First-principles data

bare a-HfO2, reaction Ru(tmm)(CO)3 → Ru(tmm)(CO)2* + CO (Ru(tmm)(CO)3 = tricarbonyl(trimethylenemethane)ruthenium) at a full inhibitor layer of aniline (bound by aniline → C6H6N* + H*; 1.7 per nm²), 1.19 nm² cell, gas at 10 Pa by transition-state theory on ωB97M-V//r²SCAN+rVV10 (remark: not checked against measurements; an unconfirmed saddle; one patch of a glass that a learned potential made; with estimated vibrations) -> Arrhenius Ea of the reaction from the adsorbed state at 250 °C 1.79 eV, log10 of the rate constant from the adsorbed state in s⁻¹ at 250 °C -4.6, log10 of the reverse rate constant in s⁻¹ at 250 °C 5.4, log10 γ (γ = reaction probability per collision) at 250 °C -15.2